Calculated properties

* GeRhTe [#61]: r2SCAN+D3(BJ) calculated bandgap energy 0.38 eV
* CoPt3 [#166], (11-20) face, 6.8-Å-thick slab: HSE12s calculated bandgap energy 0.00 eV
* Fe12Ge3Si [#221]: MS2 calculated bandgap energy 0.00 eV
* As2Fe3P2RuY2 [#5]: mBEEF calculated bandgap energy 0.00 eV